First-principles data

According to B3LYP-D4/C-PCM, the first intermediate in the aqueous cleavage of the Si-P bond of SiH2(OH)-PH2 (a cluster model of phosphorus-doped silicon) by HF with H3O⁺ (3 further explicit waters, etchant at 1 mol/L, its parts already together, associative path; at this point: adduct) has a Si(central)–P(leaving) bond length of 2.274 Å, a Si–F bond distance (new bond) of 1.684 Å and an entering group–reaction centre–leaving group bond angle of 99 deg.